DFT results

Within SevenNet-0 (machine-learned potential), a neutral Cd vacancy (site 2 of 2) in CdZn3O4 (P3m1) (48-atom cell, from the pure elements) is found to have a formation energy E_f of 4.19 eV. Pt2FeMo (P4/mmm, tetragonal) was studied in EAM (force field), where its volume equals 14.3 A^3/atom.